First-principles data

MoCu3 [Pm-3m] (on the lattice of MoZn3) was studied in WC, where its net magnetic moment μ equals 0.4 μB per atom.